Calculated properties

| Compound | System | Method | Remark | Domain-wall energy [mJ/m²] | Barrier for rigid one-step wall motion, O staying in its cation tetrahedron [mJ/m²] |
|---|---|---|---|---|---|
| (010) 180° domain wall in orthorhombic Pca21 ZrO2 | tetragonal displacement pattern conserved, zero shift between polar layers, (εa, εb) = (0%, -1.5%) perpendicular to P | HSE06 on r2SCAN+rVV10 geometries | not checked against measurements | 317 | 14.9 |